Computed values

r²SCAN + spin-orbit coupling predicts that free carriers (electrons) in NaCl-type CdS (remark: The undoped crystal's own electrons and holes change the coefficient by 10 μV/K or more up to 10¹⁸ per cm³ at 600 K and up to 10¹⁹ at 900 K, and the second set's often at heavier doping and lower temperature too. Those values hang on the gap, and on giving electrons and holes the same relaxation time. r2SCAN usually makes a gap too narrow. HSE06 gives these bands a gap of 1.23 eV) has a max. power factor/τ (T = 300 K) of 6.5 ×10¹⁰ W/(m K² s), a max. power factor/τ (T = 600 K) of 18 ×10¹⁰ W/(m K² s) and a max. power factor/τ (T = 900 K) of 32 ×10¹⁰ W/(m K² s).
HSE06 + spin-orbit coupling predicts that free carriers (electrons) in BeZn2MgO4 (space group #121) has a max. power factor/τ (T = 300 K) of 2.4 ×10¹⁰ W/(m K² s), a max. power factor/τ (T = 600 K) of 6.7 ×10¹⁰ W/(m K² s) and a max. power factor/τ (T = 900 K) of 12 ×10¹⁰ W/(m K² s).
r²SCAN + spin-orbit coupling predicts that electrons in P2S7 (space group P21/c) has a max. power factor/τ (T = 300 K) of 8.7 ×10¹⁰ W/(m K² s), a max. power factor/τ (T = 600 K) of 13 ×10¹⁰ W/(m K² s) and a max. power factor/τ (T = 900 K) of 14 ×10¹⁰ W/(m K² s).
HSE06 + spin-orbit coupling gives valence-band holes in GaZnAgTe3 (space group #8) a max. power factor/τ (T = 300 K) of 6.9 ×10¹⁰ W/(m K² s), a max. power factor/τ (T = 600 K) of 18 ×10¹⁰ W/(m K² s) and a max. power factor/τ (T = 900 K) of 29 ×10¹⁰ W/(m K² s).